DFT results

When a free-standing rhombohedral (R3) HfO$_{2}$(111) slab with 5 cation layers (indexed on a 5.1 × 5.1 × 5.1 Å cell, with 4 H2O taken up on each face per 44 Å² cell, faces named by its polarization as cut) is calculated with r2SCAN+rVV10 (remark: not checked against measurements; the film left that phase as it relaxed, and what it became depends on the search; some molecules are loosely bound and turn easily; sensitive to the arrangement of H; the k-mesh can miss a band edge), the surface ionization energy at the positive end of the polarization is 7.02 eV and the ionisation energy at the polarisation's negative face is 5.54 eV. We ran r2SCAN+rVV10 on a freestanding (001)-oriented tetragonal ZrO$_{2}$ (P42/nmc) thin film with a thickness of 6 cation layers (hkl in the 3.6 × 3.6 × 5.2 Å cell setting, 1 NH$_{3}$/26 Å² adsorbed on each face) (remark: not checked against measurements; the film left that phase as it relaxed, and what it became depends on the search; sensitive to the arrangement of H; the k-mesh can miss a band edge) and found that its higher of the two faces' vacuum levels minus the valence band edge energy is 6.00 eV, its ionisation energy on the lower-vacuum-level side is 5.96 eV, its depth of the conduction band minimum below the higher of the two surface vacuum levels is 2.23 eV, its electron affinity (E$_{vac}$ − E$_{C}$), lower-E$_{vac}$ surface is 2.19 eV and its calculated bandgap energy (counting any surface states) is 3.8 eV. We ran one-shot HSE06 on r2SCAN+rVV10 orbitals and geometries on a freestanding (111)-oriented Hf$_{0.5}$Zr$_{0.5}$O$_{2}$ thin film 5 cation layers thick, cut from the ferroelectric orthorhombic Pca2_1 phase (polar axis c, Hf and Zr in alternate planes, at -3% biaxial strain, bare, faces named by its polarization as cut) (remark: not checked against measurements; the film left that phase as it relaxed, and what it became depends on the search; the k-mesh can miss a band edge) and found that its surface ionization energy at the positive end of the polarization is 8.20 eV, its ionisation energy at the polarisation's negative face is 7.82 eV, its depth of the conduction band minimum below the vacuum level of the positive polar face is 2.56 eV, its EA (negative polar face) is 2.19 eV and its calculated bandgap energy (counting any surface states) is 5.6 eV.